[DFT (r2SCAN)] Cd/GaAs(110) Schottky junction: interfacial energy = 0.65 J m-2
[DFT (r2SCAN)] Ni3B/AlGaN2(000-1) Schottky junction: interfacial energy = 2.28 J m-2
[DFT (r2SCAN)] YPd3/Si(110) Schottky junction: interfacial energy = -0.18 J m-2
[DFT (r2SCAN)] C49-TiSi2/Ge(111) Schottky junction: interfacial energy = 0.85 J m-2
[DFT (r2SCAN)] Ti2In5/6H-SiC(000-1) Schottky junction: interfacial energy = 1.44 J m-2
[DFT (r2SCAN)] LaZn4/6H-SiC(0001) Schottky junction: interfacial energy = 1.72 J m-2
[DFT (r2SCAN)] NbPtSi/Ga2AsSb(110) Schottky junction: interfacial energy = 0.91 J m-2
[DFT (r2SCAN)] Sb on AlN(000-1): interfacial energy = 1.71 J m-2
[DFT (r2SCAN)] OsO2/Ge(110) Schottky junction: interfacial energy = -1.71 J m-2
[DFT (r2SCAN)] MgAu on AlAs(001): interfacial energy = 0.84 J m-2
[DFT (r2SCAN)] ZrB12/InAs(001) Schottky junction: interfacial energy = 1.53 J m-2
[DFT (r2SCAN)] NbSn2/AlN(0001) Schottky junction: interfacial energy = 2.05 J m-2
[DFT (r2SCAN)] Ni3Sn4/3C-SiC(001) Schottky junction: interfacial energy = 1.76 J m-2
[DFT (r2SCAN)] NiSb2/β-Ga2O3(001) Schottky junction: interfacial energy = 1.74 J m-2
[DFT (r2SCAN)] ZrSi2/InAs(110) Schottky junction: interfacial energy = 0.11 J m-2
[DFT (r2SCAN)] PdCoO2 on Si(111): interfacial energy = -5.52 J m-2
[DFT (r2SCAN)] Nb on β-Ga2O3(100): interfacial energy = -2.21 J m-2
[DFT (r2SCAN)] ZrRh3/4H-SiC(000-1) Schottky junction: interfacial energy = 0.66 J m-2
[DFT (r2SCAN)] Y3Au2/ZnTe(110) Schottky junction: interfacial energy = -0.74 J m-2
[DFT (r2SCAN)] SnP3/β-Ga2O3(100) Schottky junction: interfacial energy = 1.18 J m-2
[DFT (r2SCAN)] NbC/InGaP2(110) Schottky junction: interfacial energy = 0.57 J m-2
[DFT (r2SCAN)] V3Si/Si(001) Schottky junction, with Au segregation: interfacial energy = 1.06 J m-2
[DFT (r2SCAN)] CoAl/β-Ga2O3(-201) Schottky junction: interfacial energy = 0.92 J m-2
[DFT (r2SCAN)] Y3Au2 on GaAs(001): interfacial energy = -1.33 J m-2